Simulation summary

Q: What does RPBE ΔSCF on r2SCAN+rVV10 geometries give for a surface Cu atom (bonded to 8 Cu, and to N of the adsorbate; 0.3 Å above the adsorbate-free surface's top heavy atom) beside intact adsorbed HfCp(NMe2)3 on clean Cu(100) (coverage 0.99 per nm²) (remark: its lab check passed, but had no case like this)?
A: The Cu 2p3/2 BE (vs. EF, one-point calibration to experiment) is 932.58 eV and the binding energy offset of the copper 2p3/2 photoemission peak from the substrate's own peak is -0.23 eV.